According to GGA-PBEsol, La3BiIn4O12 (space group Pm) has a hole mass (harmonic mean over directions) of 2.604 m_e and an energy of mixing from BiInO3 and LaInO3 in the Pnma structure of 1.651 meV/atom.